DFT results

Task: estimate the PBEsol result for CaZn2Si (R-3m).
Answer: ρ × λ (directional average) 12.11 10⁻¹⁶ Ω m², ab-plane ρ × λ 11.17 10⁻¹⁶ Ω m², ρλ along the c-axis 14.56 10⁻¹⁶ Ω m², Poisson's ratio (Hill) 0.288, polycrystalline longitudinal sound velocity 4.648 km s⁻¹ and transverse sound velocity v_t of the polycrystalline aggregate 2.534 km s⁻¹

Task: estimate the PBEsol result for TiCuAl2 (P4/mmm).
Answer: ρ × λ (directional average) 13.09 10⁻¹⁶ Ω m², ab-plane ρ × λ 15.66 10⁻¹⁶ Ω m², ρλ along the c-axis 9.853 10⁻¹⁶ Ω m², Poisson's ratio (Hill) 0.235, polycrystalline longitudinal sound velocity 6.985 km s⁻¹ and transverse sound velocity v_t of the polycrystalline aggregate 4.111 km s⁻¹

Task: estimate the PBEsol result for Ba2CuAl (R3m).
Answer: ρ × λ (directional average) 39.97 10⁻¹⁶ Ω m², ab-plane ρ × λ 34.64 10⁻¹⁶ Ω m², ρλ along the c-axis 57.74 10⁻¹⁶ Ω m², Poisson's ratio (Hill) 0.321, polycrystalline longitudinal sound velocity 2.147 km s⁻¹ and transverse sound velocity v_t of the polycrystalline aggregate 1.103 km s⁻¹

Q: What does PBEsol give for Y2CuAl (P4/mmm)?
A: The ρ × λ (directional average) is 17.40 10⁻¹⁶ Ω m², the ab-plane ρ × λ is 22.71 10⁻¹⁶ Ω m², the ρλ along the c-axis is 11.86 10⁻¹⁶ Ω m², the Poisson's ratio (Hill) is 0.270, the polycrystalline longitudinal sound velocity is 4.889 km s⁻¹ and the transverse sound velocity v_t of the polycrystalline aggregate is 2.744 km s⁻¹.

Task: estimate the PBEsol result for BaMg2Au (R3m).
Answer: ρ × λ (directional average) 15.95 10⁻¹⁶ Ω m², ab-plane ρ × λ 13.28 10⁻¹⁶ Ω m², ρλ along the c-axis 26.64 10⁻¹⁶ Ω m², Poisson's ratio (Hill) 0.314, polycrystalline longitudinal sound velocity 3.019 km s⁻¹ and transverse sound velocity v_t of the polycrystalline aggregate 1.571 km s⁻¹

Q: What does PBEsol give for CaZrP2 (R-3m)?
A: The ρ × λ (directional average) is 42.17 10⁻¹⁶ Ω m², the ab-plane ρ × λ is 38.19 10⁻¹⁶ Ω m², the ρλ along the c-axis is 53.30 10⁻¹⁶ Ω m², the Poisson's ratio (Hill) is 0.236, the polycrystalline longitudinal sound velocity is 6.416 km s⁻¹ and the transverse sound velocity v_t of the polycrystalline aggregate is 3.772 km s⁻¹.

Q: What does PBEsol give for TaRh2Al (I4/mmm)?
A: The ρ × λ (directional average) is 18.08 10⁻¹⁶ Ω m², the ab-plane ρ × λ is 23.13 10⁻¹⁶ Ω m², the ρλ along the c-axis is 12.58 10⁻¹⁶ Ω m², the Poisson's ratio (Hill) is 0.346, the polycrystalline longitudinal sound velocity is 5.439 km s⁻¹ and the transverse sound velocity v_t of the polycrystalline aggregate is 2.640 km s⁻¹.

Task: estimate the PBEsol result for LaLuS2 (R-3m).
Answer: ρ × λ (directional average) 13.08 10⁻¹⁶ Ω m², ab-plane ρ × λ 13.15 10⁻¹⁶ Ω m², ρλ along the c-axis 12.94 10⁻¹⁶ Ω m², Poisson's ratio (Hill) 0.277, polycrystalline longitudinal sound velocity 4.758 km s⁻¹ and transverse sound velocity v_t of the polycrystalline aggregate 2.645 km s⁻¹